Compound  Symmetry  Functional  Elastic constant C33 [GPa]  Elastic constant C44 [GPa]  Poisson's ratio (Hill average)  Longitudinal speed of sound in a polycrystal [km/s]  Transverse speed of sound in a polycrystal [km/s]  Elastic Debye temperature [K]
Pb₂SeTe  R-3m  GGA-PBEsol  69.58  46.36  0.257  3.223  1.843  194.5